Relaxed structures from a DFT study of an O vacancy near the interface of SiO2 on the polar faces of Al0.25Ga0.75N

They can include metastable forms and reference structures, such as a clean host or a free molecule. Learned potentials proposed many of the starting structures, and made any amorphous part.

A reaction's end (Al20Ga59H7N75O72Si33, net moment 1 μB), relaxed in r2SCAN:
266
Lattice="11.4786 0 0 -0.4415 11.4701 0 0.8757 -0.6175 24.9292" pbc="T T T"
N 2.259 8.833 0.441
N 8.457 7.171 0.496
N 4.582 11.046 0.566
N 9.36 4.149 0.666
N 6.203 4.887 0.731
N 3.257 5.711 0.697
N 0.119 6.439 0.679
N 5.388 7.92 0.666
N 0.99 3.387 0.83
N 10.71 9.55 0.832
N 7.74 10.312 0.825
N 1.832 0.407 0.857
N 10.332 1.128 0.917
N 7.179 1.894 0.851
N 4.085 2.689 0.94
Ga 7.99 5.397 1.244
Ga 1.878 7.019 1.248
Ga 10.253 7.701 1.223
Ga 4.055 9.285 1.199
Ga 6.748 0.074 1.329
Ga 3.7 0.837 1.286
Ga 11.111 4.692 1.317
Ga 7.176 8.505 1.295
Al 1.004 10.058 1.268
Al 0.55 1.651 1.445
Ga 8.966 2.384 1.384
Ga 2.74 3.971 1.407
Al 4.978 6.165 1.36
Al 9.441 10.846 1.413
Ga 5.864 3.161 1.48
N 7.981 5.435 3.229
N 1.922 6.998 3.236
N 10.225 7.706 3.199
N 7.105 8.472 3.24
N 4.055 9.211 3.2
N 1.048 9.97 3.184
N 6.719 0.078 3.279
N 3.673 0.843 3.264
N 0.575 1.637 3.308
N 8.917 2.398 3.327
N 2.756 3.99 3.34
N 11.118 4.681 3.263
N 4.954 6.205 3.263
N 9.391 10.783 3.286
N 5.855 3.197 3.392
Al 5.37 7.974 3.849
Ga 10.727 9.489 3.84
Ga 1.896 0.315 3.856
Ga 10.266 1.116 3.898
Ga 7.152 1.864 3.945
Ga 4.067 2.644 3.923
Ga 0.981 3.431 3.928
Ga 9.341 4.199 3.905
Al 6.264 4.962 3.908
Al 3.209 5.736 3.897
Ga 0.116 6.468 3.859
Ga 8.46 7.209 3.87
Al 2.329 8.744 3.859
Ga 7.604 10.262 3.887
Ga 4.518 11.006 3.893
N 1.87 0.318 5.804
N 10.245 1.102 5.829
N 6.261 4.954 5.805
N 3.17 5.738 5.803
N 0.132 6.433 5.836
N 8.456 7.226 5.821
N 5.35 8.007 5.76
N 2.342 8.714 5.785
N 10.705 9.493 5.789
N 7.552 10.292 5.84
N 7.122 1.827 5.881
N 4.051 2.637 5.863
N 0.939 3.438 5.858
N 9.385 4.203 5.852
N 4.531 10.987 5.859
Ga 3.637 0.828 6.446
Ga 0.542 1.615 6.423
Ga 8.911 2.389 6.428
Al 11.123 4.681 6.442
Al 1.87 6.966 6.418
Ga 10.236 7.714 6.422
Al 4.073 9.233 6.43
Ga 0.993 9.998 6.42
Ga 9.356 10.77 6.4
Al 6.696 0.072 6.451
Ga 5.828 3.17 6.483
Ga 2.724 3.94 6.456
Ga 8.017 5.445 6.496
Ga 4.946 6.229 6.492
Ga 7.112 8.489 6.468
N 6.682 0.091 8.341
N 8.899 2.378 8.348
N 11.118 4.648 8.329
N 1.87 6.943 8.331
N 4.099 9.198 8.343
N 9.343 10.759 8.334
N 3.59 0.865 8.393
N 0.556 1.572 8.357
N 5.79 3.205 8.448
N 2.751 3.89 8.402
N 7.968 5.42 8.448
N 10.196 7.724 8.365
N 7.065 8.458 8.433
N 0.983 10.04 8.394
N 4.99 6.222 8.486
Al 1.855 0.349 8.932
Ga 10.225 1.091 8.925
Ga 11.534 6.444 8.932
Ga 2.324 8.733 8.938
Ga 7.14 1.88 8.999
Al 4.045 2.632 8.97
Ga 0.965 3.366 9.022
Ga 9.348 4.149 9.012
Ga 3.211 5.659 9.049
Ga 10.65 9.498 8.976
Ga 7.566 10.264 8.966
Ga 4.479 11.019 8.994
Al 6.257 4.94 9.116
Ga 8.438 7.211 9.083
Al 5.356 7.984 9.133
N 1.788 0.33 10.825
N 10.193 1.106 10.828
N 4.032 2.641 10.824
N 9.368 4.084 10.931
N 11.565 6.471 10.853
N 7.587 10.273 10.887
N 4.445 10.974 10.932
N 7.188 1.883 10.957
N 0.932 3.268 10.973
N 3.138 5.699 11.045
N 8.46 7.211 11.026
N 2.28 8.695 10.95
N 10.64 9.52 10.967
N 6.268 4.932 11.083
N 5.293 8.036 11.099
Al 1.802 6.93 11.236
Ga 0.95 10.021 11.265
Ga 6.671 0.08 11.485
Ga 3.55 0.829 11.517
Al 0.443 1.496 11.507
Ga 5.785 3.096 11.481
Ga 11.144 4.644 11.505
Ga 9.317 10.825 11.466
Al 8.947 2.347 11.551
Ga 2.694 3.834 11.672
Ga 8.117 5.393 11.689
Ga 10.236 7.704 11.718
Ga 7.145 8.514 11.657
Al 3.958 9.309 11.719
Ga 4.923 6.21 11.812
H 4.481 1.79 13.03
O 11.608 0.826 13.094
O 9.275 2.123 13.243
O 5.311 2.316 13.245
H 2.75 3.762 13.199
O 11.404 5.121 13.234
H 10.473 7.864 13.223
O 6.777 -0.128 13.268
O 3.322 9.591 13.338
O 8.721 5.296 13.401
O 7.449 8.896 13.421
O 5 6.121 13.646
O 8.944 11.043 13.795
Si 10.241 1.041 13.949
Si 7.371 10.379 14.037
Si 10.123 5.229 14.197
Si 5.352 2.394 14.914
O 6.572 3.433 15.043
Si 3.464 9.438 14.964
Si 4.354 6.384 15.106
O 10.221 3.98 15.223
O 10.216 6.526 15.203
O 3.8 7.883 15.218
O 3.867 2.871 15.267
O 3.07 5.37 15.29
O 10.719 1.462 15.44
O 6.742 10.364 15.542
O 5.564 0.969 15.595
O 1.26 3.297 15.642
Si 2.755 3.886 15.864
O 2.086 9.643 15.871
Si 5.184 10.819 15.861
Si 11.182 2.943 15.975
O 7.978 5.51 16.086
Si 7.362 4.013 16.325
O 5.363 6.281 16.401
Si 9.141 6.651 16.387
O 8.792 8.244 16.567
O 11.065 9.673 16.647
O 8.378 2.888 16.86
Si 1.124 9.455 17.174
O 3.029 3.906 17.433
Si 9.625 9.4 17.364
O 4.842 10.568 17.424
O 6.228 4.12 17.488
O 10.856 3.013 17.576
O 8.714 10.731 17.613
Si 5.813 5.649 17.839
O 9.698 6.214 17.847
O 1.211 8.002 17.954
Si 9.339 2.902 18.173
O 1.507 10.603 18.28
O 7.132 6.233 18.634
Si 3.236 4.681 18.813
O 4.547 5.643 18.83
Si 5.451 -0.393 18.947
O 10.035 8.933 18.867
Si 8.583 0.021 18.957
O 9.15 1.531 18.982
O 1.958 5.632 19.043
Si 8.662 5.753 19.012
O 6.994 0.028 19.089
O 8.873 4.14 19.127
O 4.568 0.956 19.172
Si 1.511 7.155 19.327
Si 1.74 -0.312 19.797
O 3.46 3.48 19.849
O 4.575 9.813 19.887
O 2.141 1.244 19.976
Si 3.627 1.902 20.113
O 2.737 7.902 20.061
Si 10.046 9.845 20.215
O 11.246 10.922 20.235
O 8.687 10.7 20.266
O 9.086 6.471 20.384
O 11.728 6.953 20.352
Si 3.365 9.203 20.778
O 2.227 10.352 20.849
Si 10.339 7.153 21.143
O 10.157 8.743 21.371
O 4.33 1.928 21.561
O 5.801 -0.232 22.077
O 3.679 8.749 22.317
Si 5.239 1.159 22.621
O 10.21 6.493 22.657
O 6.176 8.623 23.131
O 5.336 4.186 23.211
O 1.575 7.298 23.202
O 11.481 4.233 23.272
O 2.733 4.7 23.317
O 6.426 1.936 23.413
O 10.156 1.902 23.366
O 8.766 4.109 23.352
O 7.41 6.25 23.382
O 1.524 0.882 23.481
O 4.674 6.604 23.512
O 8.735 8.325 23.545
Ga 5.994 10.354 23.509
O 8.178 -0.566 23.554
Si 2.677 8.391 23.559
O 10.314 10.35 23.621
O 4.112 0.603 23.735
Ga 7.004 3.726 23.717
Ga 1.163 5.566 23.652
Si 8.966 6.744 23.683
O 1.925 9.849 23.681
Si 10.185 3.449 23.777
Si 4.184 5.074 23.821
Si 6.147 7.224 23.814
Ga 11.256 0.594 23.864
Si 2.677 -0.069 24.025
Si 8.838 9.853 23.984
H 1.893 2.756 24.734
H 11.533 9.026 24.74
H 8.011 1.251 24.754
H 5.063 2.124 24.858

A reaction's end (Al20Ga59H7N75O72Si33, net moment 1 μB), relaxed in r2SCAN:
266
Lattice="11.4786 0 0 -0.4415 11.4701 0 0.8757 -0.6175 24.9292" pbc="T T T"
N 2.268 8.847 0.418
N 8.458 7.19 0.506
N 4.591 11.067 0.583
N 9.367 4.164 0.674
N 6.207 4.898 0.726
N 3.26 5.724 0.711
N 0.122 6.454 0.69
N 5.391 7.936 0.68
N 1.848 0.418 0.841
N 1.003 3.402 0.834
N 10.729 9.574 0.828
N 7.756 10.327 0.832
N 10.343 1.139 0.919
N 7.192 1.911 0.851
N 4.104 2.704 0.936
Ga 7.994 5.411 1.244
Ga 1.886 7.043 1.244
Ga 10.263 7.723 1.225
Ga 4.059 9.302 1.2
Ga 6.764 0.093 1.336
Ga 3.712 0.857 1.294
Ga 11.121 4.707 1.323
Ga 7.183 8.524 1.308
Al 1.028 10.071 1.265
Al 0.565 1.663 1.439
Ga 8.981 2.4 1.39
Ga 2.755 3.983 1.414
Al 4.987 6.178 1.364
Al 9.457 10.862 1.423
Ga 5.879 3.179 1.484
N 8.004 5.466 3.232
N 1.945 7.033 3.239
N 10.248 7.74 3.205
N 4.078 9.242 3.209
N 1.076 10.002 3.186
N 6.747 0.107 3.288
N 3.698 0.873 3.271
N 0.602 1.663 3.305
N 8.945 2.424 3.335
N 2.781 4.017 3.349
N 11.142 4.709 3.271
N 4.978 6.235 3.267
N 7.128 8.503 3.253
N 9.418 10.811 3.298
N 5.881 3.224 3.398
Ga 10.757 9.521 3.85
Ga 1.923 0.347 3.864
Ga 10.297 1.145 3.908
Ga 4.094 2.674 3.932
Ga 1.004 3.457 3.931
Ga 9.364 4.23 3.91
Al 6.29 4.994 3.911
Al 3.234 5.77 3.896
Ga 0.14 6.501 3.859
Ga 8.486 7.239 3.878
Al 5.394 8.005 3.857
Al 2.355 8.779 3.869
Ga 7.632 10.293 3.902
Ga 4.545 11.038 3.901
Ga 7.181 1.893 3.954
N 1.915 0.366 5.815
N 10.294 1.145 5.843
N 6.298 5 5.808
N 3.207 5.787 5.803
N 0.167 6.479 5.837
N 8.495 7.27 5.832
N 5.387 8.052 5.771
N 2.38 8.766 5.801
N 10.751 9.539 5.801
N 7.165 1.867 5.892
N 4.09 2.679 5.874
N 0.972 3.477 5.864
N 9.417 4.245 5.859
N 7.593 10.336 5.858
N 4.573 11.032 5.871
Ga 0.59 1.657 6.447
Ga 8.955 2.429 6.439
Ga 2.759 3.991 6.446
Al 11.159 4.729 6.439
Al 1.905 7.014 6.418
Ga 10.277 7.763 6.434
Al 4.117 9.282 6.445
Ga 1.035 10.056 6.442
Ga 9.401 10.814 6.416
Al 6.737 0.116 6.47
Ga 3.682 0.87 6.461
Ga 5.873 3.216 6.482
Ga 8.052 5.489 6.507
Ga 4.986 6.274 6.499
Ga 7.151 8.531 6.482
N 11.162 4.711 8.324
N 1.912 7.006 8.329
N 9.405 10.813 8.349
N 6.732 0.142 8.367
N 3.661 0.923 8.418
N 0.628 1.626 8.391
N 8.955 2.424 8.36
N 5.845 3.262 8.44
N 2.796 3.961 8.385
N 10.248 7.79 8.379
N 7.114 8.511 8.447
N 4.158 9.262 8.365
N 1.044 10.126 8.424
N 8.008 5.473 8.462
N 5.041 6.28 8.498
Ga 10.288 1.142 8.947
Al 4.099 2.714 8.938
Ga 0.099 6.502 8.939
Ga 2.373 8.796 8.932
Al 1.94 0.423 8.993
Ga 7.189 1.942 9.013
Ga 1.013 3.443 9.016
Ga 9.396 4.204 9.01
Ga 3.257 5.726 9.041
Ga 10.718 9.562 9.008
Ga 7.63 10.316 8.978
Ga 4.54 11.07 9.032
Al 6.297 4.985 9.14
Ga 8.49 7.265 9.095
Al 5.408 8.041 9.155
N 10.295 1.166 10.85
N 4.067 2.761 10.781
N 1.971 0.442 10.943
N 9.418 4.147 10.921
N 0.138 6.538 10.863
N 2.34 8.76 10.911
N 7.668 10.329 10.889
N 7.247 1.95 10.964
N 0.984 3.376 10.96
N 3.189 5.781 11.032
N 8.519 7.265 11.037
N 10.745 9.602 10.994
N 4.515 11.046 11.023
N 6.291 4.967 11.114
N 5.346 8.111 11.136
Al 1.853 7.008 11.212
Ga 1.06 10.111 11.324
Ga 6.774 0.148 11.511
Ga 3.794 1.026 11.485
Al 0.546 1.611 11.508
Al 9.014 2.411 11.542
Ga 11.177 4.722 11.523
Ga 9.4 10.885 11.504
Ga 5.81 3.111 11.582
Ga 2.736 3.942 11.653
Ga 8.143 5.437 11.676
Ga 10.301 7.774 11.736
Ga 7.215 8.578 11.672
Ga 4.966 6.269 11.831
Al 3.969 9.35 11.757
O 5.111 1.99 13.024
O 11.788 1.073 13.139
O 9.343 2.19 13.231
H 2.786 3.837 13.172
H 10.528 7.918 13.244
O 6.99 -0.055 13.274
O 11.348 5.19 13.264
O 3.093 9.551 13.313
O 8.661 5.257 13.396
O 7.619 8.96 13.424
O 9.188 11.094 13.588
O 4.956 6.224 13.666
Si 10.367 1.151 13.904
Si 7.626 10.464 13.982
Si 10.051 5.246 14.213
Si 5.231 2.227 14.65
O 6.426 3.333 14.862
Si 2.955 9.296 14.933
O 3.764 2.743 15.098
Si 4.274 6.402 15.122
O 10.18 4.003 15.243
O 10.031 6.55 15.213
O 3.66 7.892 15.246
O 3.057 5.304 15.257
O 10.696 1.467 15.45
O 5.591 0.928 15.529
O 7.25 10.65 15.545
O 1.48 9.183 15.649
H 3.481 10.492 15.594
O 1.201 3.3 15.654
Si 2.744 3.795 15.786
Si 5.619 10.86 15.826
Si 11.128 2.957 15.998
O 7.807 5.401 16.003
Si 7.187 3.891 16.189
O 5.25 6.323 16.439
Si 8.92 6.557 16.376
O 8.445 8.106 16.639
O 10.681 9.547 16.744
O 8.235 2.816 16.797
Si 0.757 9.222 17.109
O 3.077 3.767 17.344
O 6.051 4.039 17.344
O 5.232 10.537 17.37
Si 9.257 9.25 17.47
O 10.724 2.982 17.578
Si 5.695 5.553 17.811
O 9.532 6.092 17.807
O 8.408 10.586 17.814
O 0.902 7.819 17.951
Si 9.189 2.825 18.125
O 1.382 10.4 18.078
O 7.005 6.101 18.639
Si 3.145 4.531 18.742
O 4.449 5.495 18.831
O 1.839 5.465 18.912
Si 4.998 10.996 18.907
O 4.441 0.81 18.99
O 9.044 1.462 18.963
Si 8.539 5.642 19.01
O 9.688 8.735 18.951
Si 8.448 -0.022 19.142
O 8.714 4.031 19.113
Si 1.379 6.972 19.267
O 6.875 0.048 19.411
Si 1.201 10.967 19.607
O 4.466 9.694 19.745
O 2.056 1.044 19.837
O 3.289 3.315 19.776
O 2.66 7.726 19.904
Si 3.53 1.737 19.984
O 11.142 10.747 20.02
Si 9.921 9.722 20.226
O 9.01 6.346 20.383
O 11.665 6.761 20.367
O 8.642 10.681 20.43
Si 3.269 9.037 20.632
O 2.09 10.142 20.675
Si 10.272 7.036 21.128
O 4.3 1.778 21.404
O 10.16 8.634 21.376
O 5.72 -0.315 22.1
O 3.606 8.609 22.172
Si 5.212 1.133 22.548
O 10.152 6.433 22.665
O 5.303 4.152 23.235
O 1.511 7.327 23.234
O 6.125 8.632 23.153
O 6.426 1.922 23.29
O 11.478 4.232 23.28
O 2.718 4.724 23.331
O 10.151 1.902 23.382
O 8.75 4.09 23.363
O 7.392 6.253 23.397
O 1.515 0.886 23.48
O 4.674 6.594 23.522
O 8.714 8.333 23.547
Si 2.674 8.386 23.5
Ga 5.991 10.366 23.535
O 8.173 -0.559 23.568
O 2.02 9.887 23.61
O 10.312 10.351 23.604
O 4.094 0.708 23.721
Ga 6.988 3.696 23.695
Ga 1.143 5.58 23.66
Si 8.943 6.751 23.699
Si 10.178 3.451 23.783
Si 4.173 5.073 23.837
Si 6.135 7.23 23.83
Ga 11.254 0.593 23.866
Si 2.697 -0.037 24.009
Si 8.839 9.86 23.987
H 1.907 2.779 24.738
H 11.548 9.042 24.735
H 8.037 1.262 24.754
H 5.054 2.127 24.85

A reaction's end (Al20Ga59H7N75O72Si33, net moment 1 μB), relaxed in r2SCAN:
266
Lattice="11.4786 0 0 -0.4415 11.4701 0 0.8757 -0.6175 24.9292" pbc="T T T"
N 8.491 7.187 0.496
N 2.289 8.849 0.453
N 4.618 11.07 0.584
N 9.395 4.166 0.685
N 6.234 4.906 0.746
N 3.288 5.729 0.722
N 0.151 6.456 0.707
N 5.419 7.941 0.686
N 1.025 3.406 0.85
N 10.747 9.574 0.849
N 7.781 10.333 0.838
N 1.872 0.425 0.872
N 10.367 1.141 0.929
N 7.217 1.914 0.865
N 4.123 2.709 0.953
Ga 10.286 7.723 1.237
Ga 4.088 9.308 1.213
Ga 6.787 0.093 1.344
Ga 3.739 0.858 1.306
Ga 11.145 4.71 1.339
Ga 8.023 5.417 1.253
Ga 1.912 7.041 1.269
Ga 7.214 8.525 1.305
Al 1.043 10.077 1.287
Ga 9.005 2.401 1.401
Ga 2.777 3.988 1.428
Al 5.012 6.185 1.378
Al 9.479 10.865 1.437
Al 0.586 1.668 1.458
Ga 5.902 3.181 1.496
N 8.024 5.464 3.242
N 10.267 7.736 3.218
N 4.096 9.24 3.22
N 1.092 9.999 3.204
N 6.764 0.103 3.296
N 3.717 0.87 3.284
N 0.618 1.661 3.323
N 8.964 2.421 3.346
N 11.161 4.706 3.285
N 4.996 6.234 3.28
N 1.964 7.03 3.258
N 7.149 8.499 3.255
N 9.436 10.809 3.311
N 5.899 3.222 3.409
N 2.798 4.016 3.362
Ga 1.941 0.343 3.876
Ga 10.314 1.141 3.923
Ga 4.111 2.671 3.942
Ga 1.022 3.454 3.946
Ga 9.382 4.227 3.921
Al 6.308 4.992 3.92
Al 3.252 5.766 3.912
Ga 0.157 6.497 3.876
Ga 8.504 7.237 3.889
Al 5.413 8.004 3.866
Al 2.373 8.776 3.883
Ga 10.774 9.517 3.865
Ga 7.649 10.288 3.909
Ga 4.563 11.035 3.914
Ga 7.198 1.889 3.96
N 1.925 0.356 5.825
N 6.311 4.991 5.817
N 3.218 5.779 5.818
N 8.509 7.262 5.842
N 5.4 8.045 5.781
N 2.392 8.758 5.814
N 10.766 9.53 5.818
N 10.304 1.134 5.858
N 7.176 1.857 5.896
N 4.1 2.672 5.883
N 0.984 3.466 5.878
N 9.432 4.236 5.87
N 0.18 6.469 5.854
N 7.607 10.326 5.865
N 4.585 11.024 5.883
Ga 8.963 2.42 6.446
Al 1.918 7.008 6.435
Ga 10.29 7.753 6.446
Ga 9.412 10.802 6.43
Al 6.752 0.107 6.475
Ga 3.689 0.862 6.47
Ga 0.603 1.644 6.46
Ga 5.884 3.205 6.488
Ga 2.768 3.982 6.46
Al 11.172 4.716 6.456
Ga 8.066 5.48 6.514
Ga 4.997 6.265 6.508
Ga 7.162 8.523 6.491
Al 4.127 9.272 6.457
Ga 1.05 10.047 6.461
N 11.172 4.69 8.343
N 1.921 6.998 8.346
N 6.747 0.129 8.368
N 3.659 0.912 8.422
N 0.632 1.603 8.402
N 8.956 2.409 8.364
N 5.85 3.244 8.444
N 2.794 3.946 8.399
N 10.258 7.775 8.391
N 4.16 9.248 8.377
N 1.055 10.112 8.447
N 9.411 10.793 8.366
N 8.019 5.458 8.467
N 5.045 6.263 8.503
N 7.12 8.497 8.457
Ga 10.29 1.131 8.945
Al 4.101 2.698 8.944
Ga 0.11 6.486 8.95
Al 1.946 0.41 9.025
Ga 7.192 1.925 9.025
Ga 1.018 3.409 9.041
Ga 9.401 4.183 9.017
Ga 2.38 8.784 8.966
Ga 10.732 9.545 9.019
Ga 7.631 10.301 8.992
Ga 4.548 11.067 9.023
Al 6.305 4.967 9.136
Ga 3.26 5.71 9.052
Ga 8.497 7.251 9.099
Al 5.411 8.024 9.16
N 10.274 1.146 10.846
N 4.062 2.745 10.781
N 9.419 4.112 10.929
N 0.144 6.515 10.872
N 7.666 10.305 10.916
N 1.969 0.428 10.983
N 7.24 1.928 10.981
N 0.974 3.314 10.99
N 3.185 5.753 11.041
N 8.522 7.247 11.04
N 2.346 8.744 10.964
N 10.754 9.579 11.012
N 4.529 11.052 10.981
N 6.301 4.943 11.096
N 5.34 8.087 11.134
Al 1.858 6.985 11.241
Ga 1.066 10.1 11.378
Ga 6.773 0.129 11.533
Ga 3.808 1.01 11.518
Ga 11.184 4.687 11.508
Ga 9.402 10.861 11.468
Al 0.509 1.544 11.57
Al 9.002 2.38 11.564
Ga 5.8 3.097 11.577
Ga 2.73 3.908 11.665
Ga 8.145 5.414 11.663
Ga 10.301 7.747 11.742
Ga 7.205 8.543 11.682
Al 4 9.379 11.738
Ga 4.972 6.233 11.817
O 5.056 1.964 13.014
O 11.616 0.806 13.124
O 9.285 2.077 13.248
H 2.775 3.806 13.183
O 11.394 5.132 13.246
O 6.835 -0.153 13.297
H 10.515 7.892 13.251
O 3.229 9.788 13.296
O 8.694 5.234 13.372
O 7.481 8.866 13.457
O 5.02 6.012 13.638
O 8.963 11.007 13.889
Si 10.239 1.003 13.982
Si 7.393 10.343 14.09
Si 10.089 5.198 14.177
Si 5.176 2.194 14.642
O 6.416 3.259 14.835
O 3.618 7.81 14.893
Si 3.375 9.407 14.899
Si 4.277 6.35 15.036
O 3.742 2.765 15.112
O 10.165 3.941 15.185
O 10.12 6.493 15.175
O 3.044 5.296 15.275
O 5.399 0.847 15.486
O 10.694 1.431 15.472
O 1.187 3.283 15.64
O 6.679 10.301 15.56
Si 2.719 3.797 15.81
O 2.02 9.575 15.84
Si 5.104 10.729 15.829
O 7.818 5.45 15.932
Si 11.118 2.931 15.977
Si 7.178 3.935 16.112
Si 8.987 6.571 16.308
O 5.226 6.423 16.38
O 8.675 8.17 16.523
O 10.993 9.571 16.599
O 8.219 2.873 16.744
Si 1.053 9.388 17.141
O 6.021 4.116 17.24
Si 9.543 9.31 17.306
O 3.011 3.774 17.379
O 4.718 10.497 17.385
O 8.654 10.656 17.542
O 10.709 3.019 17.553
Si 5.692 5.625 17.733
O 9.543 6.095 17.756
O 1.167 7.944 17.929
Si 9.166 2.865 18.072
O 1.427 10.551 18.235
O 7.012 6.153 18.556
Si 3.159 4.582 18.749
O 4.459 5.556 18.764
O 9.948 8.855 18.814
Si 5.359 -0.469 18.904
Si 8.496 -0.051 18.869
O 9 1.475 18.851
O 6.911 -0.087 19.016
O 1.873 5.538 18.954
Si 8.533 5.669 18.95
O 4.506 0.894 19.149
O 8.683 4.056 19.075
Si 1.456 7.064 19.283
Si 1.668 -0.401 19.769
O 3.355 3.403 19.819
O 4.484 9.752 19.861
O 2.103 1.137 20.01
O 2.702 7.768 20.038
Si 3.576 1.835 20.103
Si 9.96 9.785 20.151
O 8.618 10.666 20.192
O 11.164 10.856 20.18
O 9.017 6.385 20.309
O 11.663 6.891 20.302
H 6.898 8.384 20.462
Si 3.293 9.095 20.742
O 2.111 10.198 20.805
Si 10.259 7.09 21.073
O 10.056 8.68 21.306
O 4.331 1.904 21.528
O 5.811 -0.237 22.078
O 3.655 8.686 22.28
Si 5.255 1.167 22.602
O 10.154 6.464 22.601
O 5.348 4.186 23.237
O 1.551 7.324 23.246
O 6.168 8.646 23.161
O 11.495 4.263 23.289
O 2.753 4.72 23.343
O 6.449 1.944 23.385
O 10.193 1.916 23.387
O 8.784 4.11 23.377
O 7.416 6.264 23.396
O 1.556 0.898 23.502
O 4.694 6.613 23.537
Ga 6.024 10.383 23.52
O 8.211 -0.552 23.564
O 8.752 8.338 23.562
Si 2.688 8.396 23.565
O 10.347 10.356 23.611
O 4.142 0.637 23.742
Ga 7.021 3.728 23.726
Ga 1.184 5.582 23.678
Si 8.975 6.754 23.681
O 1.981 9.874 23.683
Si 10.21 3.463 23.796
Si 4.205 5.085 23.846
Si 6.162 7.242 23.836
Ga 11.287 0.6 23.874
Si 2.716 -0.047 24.04
Si 8.873 9.866 23.993
H 8.054 1.269 24.768
H 1.929 2.777 24.753
H 11.569 9.049 24.757
H 5.092 2.138 24.869
